CHGNet 0.3.0 (machine-learned potential) run on WC-type VN finished: lowest optical phonon at the zone centre (negative if imaginary) = 336.4 cm⁻¹
MACE-MPA-0 (machine-learned potential) run on Zr₂HfSiO₈ (Amm2, no. 38) finished: lowest optical phonon at the zone centre (negative if imaginary) = -60.74 cm⁻¹